MACE-MPA-0 (machine-learned potential) gives rhombohedral Re₃HfS₄Te₄ (R3m, no. 160) a V/N of 23.1 A^3/atom.
PET-OMat-S (machine-learned potential) gives Sc2CrNi9 (P4/mmm) (+1.5% uniaxial strain along [001]) a V/N of 12.1 A^3/atom.
PET-MAD-S 1.6 (machine-learned potential) predicts that orthorhombic Cu₄Al₃ (Immm, no. 71) has a V/N of 12.9 A^3/atom.
GGA-PBEsol gives CsHAs2MoO9 (P21/c) a V/N of 16.8 A^3/atom.